First-principles data

r2SCAN ΔSCF run on non-crystalline In–Ga–Zn oxide with [In]:[Ga]:[Zn] = 4:1:1, Zn atom (with a share of the trapped electrons; neighbours O at 1.88 and 1.94 Å; nearest metal In at 2.60 Å; 4.47 Å from the defect) at interstitial H (charge -1; as a hydroxyl; nearest metals Zn at 2.5 Å, In at 2.8 Å, In at 2.8 Å, Ga at 3.0 Å and Ga at 3.1 Å) (remark: not checked against measurements; a learned potential made the glass; it may ionize in a larger cell; metals trap two of the electrons, and in HSE06 such forms are almost never as stable as charge +1; without the cell's charged background, about 0.2 eV higher per unit of positive charge) finished: core-level Zn 2p binding-energy shift (relative to its element's mean in the defect-free film) = -0.05 eV